r2SCAN ΔSCF on r2SCAN+rVV10 geometries gives an F atom (bonded to C; one of 2 alike) of intact adsorbed hexafluorobutadiene on hydroxylated monoclinic ZrO2(-111), with 4.5 bridging OH per nm² (coverage 0.75 per nm²) (remark: its lab check passed, but had no case like this) a F 1s BE (vs. E_vac of the adsorbate-free surface, one-point calibration to experiment) of 693.08 eV.
PBEsol ΔSCF on r2SCAN+rVV10 geometries gives an F atom (in F3Si; bonded to Si, and to Hf of the surface) of reacted SiF4 (split into F3Si (on Hf and O) and F (on Hf)) on fluorinated monoclinic HfO2(001), with 7.6 bridging F per nm² (coverage 0.95 per nm²) (remark: its lab check passed, but had no case like this; one of several forms of this termination; the surface is metastable, as it has a lower form; other products may be lower) a F 1s BE (vs. E_vac of the adsorbate-free surface, one-point calibration to experiment) of 693.60 eV.
r2SCAN ΔSCF on r2SCAN+rVV10 geometries predicts that a surface F atom (bonded to Al; level with the adsorbate-free surface's top heavy atom; one of 5 alike) beside intact adsorbed SiCl4 on AlN(0001) with a 3:4 ratio of adsorbed F to top-layer Al (adsorbed at a surface density of 1.00 × 10¹⁴ per cm²) (remark: its lab check passed, but had no case like this; the slab has an unscreened polarization field; the slab's own field lowers the top's lines by roughly 0.55 eV against the substrate's; at best metastable, as a reacted form is lower; a bond of the surface opens) has a F 1s BE (vs. E_vac of the adsorbate-free surface, one-point calibration to experiment) of 690.00 eV.
HSE06 ΔSCF predicts that an added F atom (bonded to 1 Si at 1.68 Å and 1 Ga at 2.09 Å with an angle of 120°; 1.0 Å into the amorphous SiO2 from the interface at the Ga face (0001) of GaN) at an O vacancy with added F (charge 0; spin moment 1 μB; 1.0 Å into the amorphous SiO2 from the interface at the Ga face (0001) of GaN) in a stack of SiO2 on the polar faces of GaN (remark: atoms' shifts narrowly missed their lab check; one small model of the interface; the mean of any spin-split line) has a fluorine 1s core-electron binding energy (ref. GaN VBM, single-line experimental calibration) of 684.60 eV.
r2SCAN ΔSCF on HSE06 geometries predicts that an added F atom (bonded to 1 H at 0.94 Å; 2.2 Å into the amorphous SiO2 from the interface at the Si face (0001) of 4H-SiC) at a regular C-C bond with added 2 F (charge +1; spin moment 1 μB; 0.1 Å into the 4H-SiC from the interface at the Si face (0001) of 4H-SiC) in a stack of SiO₂ on 4H-SiC(0001) and (000-1) (model 4) (remark: atoms' shifts narrowly missed their lab check; one small model of the interface; the mean of any spin-split line; the passivant doesn't stay bonded at the defect; a bond of the stack has broken; the named bond stays whole, and another breaks) has a F 1s core-electron binding energy (CEBE) from the 4H-SiC VBM, with one-line calibration to experiment of 685.15 eV.
HSE06 ΔSCF predicts that an added F atom (bonded to 2 Al at 1.80 to 1.88 Å with an angle of 135°; 0.9 Å into the amorphous Al2O3 from the interface) at an O vacancy with added F (charge +1; 0.9 Å into the amorphous Al2O3 from the interface) in a stack of Al₂O₃/In₀.₅Ga₀.₅As(001) stack (As-terminated substrate) (remark: atoms' shifts narrowly missed their lab check; one small model of the interface; the alloy is an ordered stand-in) has a fluorine 1s core-electron binding energy (ref. In₀.₅Ga₀.₅As VBM, single-line experimental calibration) of 687.99 eV.
RPBE ΔSCF on r2SCAN+rVV10 geometries gives an F atom (bonded to 2 Ru of the surface) of the adsorbed product of the step WF6 → WF5* + F* on Ru(0001), with a quarter layer of O in hcp hollows (2×2) (coverage 0.99 per nm²) (remark: its lab check passed, but had no case like this; the product may have lower forms) a F 1s binding energy (referenced to the Fermi level, calibrated to one measured line) of 682.83 eV.
r2SCAN ΔSCF on r2SCAN+rVV10 geometries predicts that a surface F atom (bonded to 3 Zn; 3.0 Å below the adsorbate-free surface's top heavy atom) beside reacted HF (split into F (on Zn) and H (on O)) on fluorinated wurtzite ZnO(10-10), with 11.9 F per nm² (coverage 0.75 per nm²) (remark: its lab check passed, but had no case like this; the surface is metastable, as it has a lower form; other products may be lower) has a F 1s BE (vs. E_vac of the adsorbate-free surface, one-point calibration to experiment) of 691.49 eV.